extra Ni atom in OSG (SiCOH) with a methyl group on every Si, charge 0, mean over cells' lowest sites; DD-PBE0 on r²SCAN geometries (remark: not checked against measurements; the glass is a bond-switching model); solution energy relative to an isolated Ni atom 0.28 eV
Ti₂CN in I4₁/amd, No. 141, point defect Fe_{N}, an ordered alloy; PBEsol on r²SCAN geometries (remark: not checked against measurements); heat of solution of iron (references: bulk Fe, N₂) 6.68 eV